Calculated properties

According to HSE06 + spin-orbit coupling, holes in GaAlP2S8 [P222] has a thermoelectric power at 600 K and a carrier density of 1e+18 cm⁻³ of 682 uV/K, a thermoelectric power at 600 K and a carrier density of 1e+19 cm⁻³ of 484 uV/K, a thermoelectric power at 600 K and a carrier density of 1e+20 cm⁻³ of 290 uV/K and a thermoelectric power at 600 K and a carrier density of 1e+21 cm⁻³ of 118 uV/K.

At the HSE06 + spin-orbit coupling level, electrons in NaLa(SO4)2 [P-1] (remark: The electrons are so heavy that they may hop rather than move in bands, which the calculation assumes) shows a thermoelectric power at 600 K and a carrier density of 1e+18 cm⁻³ of -819 uV/K, a thermoelectric power at 600 K and a carrier density of 1e+19 cm⁻³ of -620 uV/K, a thermoelectric power at 600 K and a carrier density of 1e+20 cm⁻³ of -422 uV/K and a thermoelectric power at 600 K and a carrier density of 1e+21 cm⁻³ of -223 uV/K.

At the r2SCAN + spin-orbit coupling level, holes in Zn3BeSe4 [P-43m] shows a thermoelectric power at 600 K and a carrier density of 1e+18 cm⁻³ of 625 uV/K, a thermoelectric power at 600 K and a carrier density of 1e+19 cm⁻³ of 428 uV/K, a thermoelectric power at 600 K and a carrier density of 1e+20 cm⁻³ of 238 uV/K and a thermoelectric power at 600 K and a carrier density of 1e+21 cm⁻³ of 98 uV/K.

According to HSE06 + spin-orbit coupling, p-type carriers in GeSb2Se4 [R-3m] has a thermoelectric power at 600 K and a carrier density of 1e+18 cm⁻³ of 311 uV/K, a thermoelectric power at 600 K and a carrier density of 1e+19 cm⁻³ of 260 uV/K, a thermoelectric power at 600 K and a carrier density of 1e+20 cm⁻³ of 173 uV/K and a thermoelectric power at 600 K and a carrier density of 1e+21 cm⁻³ of 73 uV/K.

According to r2SCAN + spin-orbit coupling, free carriers (electrons) in SrSnOTe [Pnma] has a thermoelectric power at 600 K and a carrier density of 1e+18 cm⁻³ of -663 uV/K, a thermoelectric power at 600 K and a carrier density of 1e+19 cm⁻³ of -465 uV/K, a thermoelectric power at 600 K and a carrier density of 1e+20 cm⁻³ of -272 uV/K and a thermoelectric power at 600 K and a carrier density of 1e+21 cm⁻³ of -111 uV/K.

According to HSE06 + spin-orbit coupling, electrons in TaO2 [Pbca] has a thermoelectric power at 600 K and a carrier density of 1e+18 cm⁻³ of -336 uV/K, a thermoelectric power at 600 K and a carrier density of 1e+19 cm⁻³ of -311 uV/K and a thermoelectric power at 600 K and a carrier density of 1e+20 cm⁻³ of -142 uV/K.

At the HSE06 + spin-orbit coupling level, electrons in MgAgSb [F-43m] shows a thermoelectric power at 600 K and a carrier density of 1e+18 cm⁻³ of -1 uV/K, a thermoelectric power at 600 K and a carrier density of 1e+19 cm⁻³ of -1 uV/K, a thermoelectric power at 600 K and a carrier density of 1e+20 cm⁻³ of -3 uV/K and a thermoelectric power at 600 K and a carrier density of 1e+21 cm⁻³ of -14 uV/K.

At the HSE06 + spin-orbit coupling level, free carriers (electrons) in AlNbO4 [C2/m] shows a thermoelectric power at 600 K and a carrier density of 1e+18 cm⁻³ of -700 uV/K, a thermoelectric power at 600 K and a carrier density of 1e+19 cm⁻³ of -502 uV/K, a thermoelectric power at 600 K and a carrier density of 1e+20 cm⁻³ of -308 uV/K and a thermoelectric power at 600 K and a carrier density of 1e+21 cm⁻³ of -134 uV/K.

At the r2SCAN + spin-orbit coupling level, p-type carriers in BaGaSnH [P3m1] (remark: The undoped crystal's own electrons and holes change the coefficient by 10 μV/K or more up to 10¹⁸ per cm³ at 600 K and up to 10¹⁹ at 900 K, and the second set's often at heavier doping and lower temperature too. Those values hang on the gap, and on giving electrons and holes the same relaxation time. r2SCAN usually makes a gap too narrow. HSE06 gives these bands a gap of 0.69 eV) shows a thermoelectric power at 600 K and a carrier density of 1e+18 cm⁻³ of 379 uV/K, a thermoelectric power at 600 K and a carrier density of 1e+19 cm⁻³ of 222 uV/K and a thermoelectric power at 600 K and a carrier density of 1e+20 cm⁻³ of 115 uV/K.

At the HSE06 + spin-orbit coupling level, p-type carriers in pyrite-type PtSb2 shows a thermoelectric power at 600 K and a carrier density of 1e+18 cm⁻³ of 119 uV/K, a thermoelectric power at 600 K and a carrier density of 1e+19 cm⁻³ of 168 uV/K, a thermoelectric power at 600 K and a carrier density of 1e+20 cm⁻³ of 223 uV/K and a thermoelectric power at 600 K and a carrier density of 1e+21 cm⁻³ of 82 uV/K.

At the r2SCAN + spin-orbit coupling level, free carriers (electrons) in full-Heusler Ru2TiSi (remark: The undoped crystal's own electrons and holes change the coefficient by 10 μV/K or more up to 10¹⁹ per cm³ at 300 K, up to 10²⁰ at 600 K and up to 10²⁰ at 900 K, and the second set's often at heavier doping and lower temperature too. Those values, of which some even have their sign reversed, hang on the gap, and on giving electrons and holes the same relaxation time. HSE06 gives these bands a gap of 0.71 eV) shows a thermoelectric power at 600 K and a carrier density of 1e+18 cm⁻³ of 33 uV/K, a thermoelectric power at 600 K and a carrier density of 1e+19 cm⁻³ of -26 uV/K, a thermoelectric power at 600 K and a carrier density of 1e+20 cm⁻³ of -170 uV/K and a thermoelectric power at 600 K and a carrier density of 1e+21 cm⁻³ of -63 uV/K.

At the r2SCAN + spin-orbit coupling level, p-type carriers in La3PdGa5O14 [P321] (remark: The holes are so heavy that they may hop rather than move in bands, which the calculation assumes) shows a thermoelectric power at 600 K and a carrier density of 1e+18 cm⁻³ of 809 uV/K, a thermoelectric power at 600 K and a carrier density of 1e+19 cm⁻³ of 610 uV/K, a thermoelectric power at 600 K and a carrier density of 1e+20 cm⁻³ of 412 uV/K and a thermoelectric power at 600 K and a carrier density of 1e+21 cm⁻³ of 212 uV/K.

According to r2SCAN + spin-orbit coupling, p-type carriers in Sc2S3 [P-1] has a thermoelectric power at 600 K and a carrier density of 1e+18 cm⁻³ of 616 uV/K, a thermoelectric power at 600 K and a carrier density of 1e+19 cm⁻³ of 419 uV/K, a thermoelectric power at 600 K and a carrier density of 1e+20 cm⁻³ of 232 uV/K and a thermoelectric power at 600 K and a carrier density of 1e+21 cm⁻³ of 85 uV/K.

At the HSE06 + spin-orbit coupling level, p-type carriers in CdI2-type HfSe2 shows a thermoelectric power at 600 K and a carrier density of 1e+18 cm⁻³ of 561 uV/K, a thermoelectric power at 600 K and a carrier density of 1e+19 cm⁻³ of 366 uV/K, a thermoelectric power at 600 K and a carrier density of 1e+20 cm⁻³ of 187 uV/K and a thermoelectric power at 600 K and a carrier density of 1e+21 cm⁻³ of 57 uV/K.

According to r2SCAN + spin-orbit coupling, holes in Li4Ba3Sb4 [Immm] (remark: The undoped crystal's own electrons and holes change the coefficient by 10 μV/K or more up to 10²⁰ per cm³ at 300 K, up to 10²⁰ at 600 K and up to 10²⁰ at 900 K, and the second set's often at heavier doping and lower temperature too. Those values, of which some even have their sign reversed, hang on the overlap, and on giving electrons and holes the same relaxation time. r2SCAN can close a real gap. HSE06 gives these bands a gap of 0.02 eV) has a thermoelectric power at 600 K and a carrier density of 1e+18 cm⁻³ of 4 uV/K, a thermoelectric power at 600 K and a carrier density of 1e+19 cm⁻³ of 7 uV/K, a thermoelectric power at 600 K and a carrier density of 1e+20 cm⁻³ of 36 uV/K and a thermoelectric power at 600 K and a carrier density of 1e+21 cm⁻³ of 39 uV/K.

According to r2SCAN + spin-orbit coupling, electrons in Sr7W4O19 [C2/m] has a thermoelectric power at 600 K and a carrier density of 1e+18 cm⁻³ of -712 uV/K, a thermoelectric power at 600 K and a carrier density of 1e+19 cm⁻³ of -514 uV/K, a thermoelectric power at 600 K and a carrier density of 1e+20 cm⁻³ of -315 uV/K and a thermoelectric power at 600 K and a carrier density of 1e+21 cm⁻³ of -116 uV/K.

At the HSE06 + spin-orbit coupling level, p-type carriers in SrBiGaO5 [C2/c] shows a thermoelectric power at 600 K and a carrier density of 1e+18 cm⁻³ of 751 uV/K, a thermoelectric power at 600 K and a carrier density of 1e+19 cm⁻³ of 552 uV/K, a thermoelectric power at 600 K and a carrier density of 1e+20 cm⁻³ of 354 uV/K and a thermoelectric power at 600 K and a carrier density of 1e+21 cm⁻³ of 162 uV/K.

According to HSE06 + spin-orbit coupling, electrons in PtGeSe4 [C2/m] has a thermoelectric power at 600 K and a carrier density of 1e+18 cm⁻³ of -676 uV/K, a thermoelectric power at 600 K and a carrier density of 1e+19 cm⁻³ of -479 uV/K, a thermoelectric power at 600 K and a carrier density of 1e+20 cm⁻³ of -290 uV/K and a thermoelectric power at 600 K and a carrier density of 1e+21 cm⁻³ of -138 uV/K.

According to HSE06 + spin-orbit coupling, p-type carriers in BaY2S4 [Pnma] has a thermoelectric power at 600 K and a carrier density of 1e+18 cm⁻³ of 608 uV/K, a thermoelectric power at 600 K and a carrier density of 1e+19 cm⁻³ of 411 uV/K, a thermoelectric power at 600 K and a carrier density of 1e+20 cm⁻³ of 223 uV/K and a thermoelectric power at 600 K and a carrier density of 1e+21 cm⁻³ of 87 uV/K.

According to HSE06 + spin-orbit coupling, free carriers (electrons) in NaSn(C2O4)F·H2O [P-1] has a thermoelectric power at 600 K and a carrier density of 1e+18 cm⁻³ of -757 uV/K, a thermoelectric power at 600 K and a carrier density of 1e+19 cm⁻³ of -559 uV/K, a thermoelectric power at 600 K and a carrier density of 1e+20 cm⁻³ of -360 uV/K and a thermoelectric power at 600 K and a carrier density of 1e+21 cm⁻³ of -158 uV/K.

According to HSE06 + spin-orbit coupling, p-type carriers in Zn3InAlO6 [R3m] has a thermoelectric power at 600 K and a carrier density of 1e+18 cm⁻³ of 698 uV/K, a thermoelectric power at 600 K and a carrier density of 1e+19 cm⁻³ of 500 uV/K, a thermoelectric power at 600 K and a carrier density of 1e+20 cm⁻³ of 302 uV/K and a thermoelectric power at 600 K and a carrier density of 1e+21 cm⁻³ of 113 uV/K.

At the HSE06 + spin-orbit coupling level, p-type carriers in corundum-type In2S3 shows a thermoelectric power at 600 K and a carrier density of 1e+18 cm⁻³ of 729 uV/K, a thermoelectric power at 600 K and a carrier density of 1e+19 cm⁻³ of 531 uV/K, a thermoelectric power at 600 K and a carrier density of 1e+20 cm⁻³ of 335 uV/K and a thermoelectric power at 600 K and a carrier density of 1e+21 cm⁻³ of 161 uV/K.

According to HSE06 + spin-orbit coupling, p-type carriers in AgCuHgSnS4 [I-4] has a thermoelectric power at 600 K and a carrier density of 1e+18 cm⁻³ of 677 uV/K, a thermoelectric power at 600 K and a carrier density of 1e+19 cm⁻³ of 483 uV/K, a thermoelectric power at 600 K and a carrier density of 1e+20 cm⁻³ of 288 uV/K and a thermoelectric power at 600 K and a carrier density of 1e+21 cm⁻³ of 116 uV/K.

According to HSE06 + spin-orbit coupling, free carriers (electrons) in CuVO4 [Imma] has a thermoelectric power at 600 K and a carrier density of 1e+18 cm⁻³ of -799 uV/K, a thermoelectric power at 600 K and a carrier density of 1e+19 cm⁻³ of -601 uV/K, a thermoelectric power at 600 K and a carrier density of 1e+20 cm⁻³ of -402 uV/K and a thermoelectric power at 600 K and a carrier density of 1e+21 cm⁻³ of -201 uV/K.